compound, symmetry, system, functional, calculated Eg (direct) [eV]
seleninyl fluoride (SeOF₂), "P1, triclinic", pressurized to 3 GPa, HSE06+D3(BJ), 6.104